DFT results

Within r2SCAN+rVV10, from the optical spectrum, hexagonal LiIn3Ta2O6 [P63/mcm] is found to have a Drude plasma frequency of 3.85 eV.

rhombohedral ScSnS3 [R-3] was studied in DFT-HSE06, where its calculated E_g (direct) equals 1.49 eV.